Q: What does PET-OMat-S (machine-learned potential) give for AgCuHgSiTe₄ (No. 82)?
A: The elastic constant C44 is 24.01 GPa, the Poisson's ratio (Hill average) is 0.329, the longitudinal speed of sound in a polycrystal is 3.221 km/s, the transverse speed of sound in a polycrystal is 1.625 km/s and the elastic Debye temperature is 173.5 K.

Task: estimate the PET-OMat-S (machine-learned potential) result for Cu₂HgPbS₄ (No. 121).
Answer: elastic constant C44 26.80 GPa, Poisson's ratio (Hill average) 0.347, longitudinal speed of sound in a polycrystal 3.748 km/s, transverse speed of sound in a polycrystal 1.814 km/s and elastic Debye temperature 214.1 K

Task: estimate the PET-OMat-S (machine-learned potential) result for La2Ni3P4 (P-4m2).
Answer: elastic constant C44 85.17 GPa, Poisson's ratio (Hill average) 0.245, longitudinal speed of sound in a polycrystal 5.792 km/s, transverse speed of sound in a polycrystal 3.366 km/s and elastic Debye temperature 435.0 K

Q: What does GGA-PBEsol give for Ti6AgSn (P-6m2)?
A: The elastic constant C44 is 35.82 GPa, the Poisson's ratio (Hill average) is 0.344, the longitudinal speed of sound in a polycrystal is 5.413 km/s, the transverse speed of sound in a polycrystal is 2.643 km/s and the elastic Debye temperature is 344.1 K.

Q: What does PET-OMat-S (machine-learned potential) give for K₂CdGeSe₄ (No. 121)?
A: The elastic constant C44 is 6.49 GPa, the Poisson's ratio (Hill average) is 0.287, the longitudinal speed of sound in a polycrystal is 2.854 km/s, the transverse speed of sound in a polycrystal is 1.559 km/s and the elastic Debye temperature is 168.2 K.

Task: estimate the PET-OMat-S (machine-learned potential) result for CaMg2Ag3 (P4/mmm).
Answer: elastic constant C44 29.42 GPa, Poisson's ratio (Hill average) 0.317, longitudinal speed of sound in a polycrystal 3.820 km/s, transverse speed of sound in a polycrystal 1.978 km/s and elastic Debye temperature 239.4 K

Q: What does PET-OMAD-S+D3(BJ) (machine-learned potential) give for KGaGeSe₄ (No. 82)?
A: The elastic constant C44 is 7.12 GPa, the highest zone-centre vibration of the computed cell is 280.4 cm⁻¹, the Poisson's ratio (Hill average) is 0.289, the longitudinal speed of sound in a polycrystal is 2.779 km/s, the transverse speed of sound in a polycrystal is 1.513 km/s and the elastic Debye temperature is 167.6 K.

Q: What does PET-OMat-S (machine-learned potential) give for PdPtNiSi₃ (No. 160)?
A: The elastic constant C44 is 55.42 GPa, the Poisson's ratio (Hill average) is 0.403, the longitudinal speed of sound in a polycrystal is 4.597 km/s, the transverse speed of sound in a polycrystal is 1.855 km/s and the elastic Debye temperature is 253.1 K.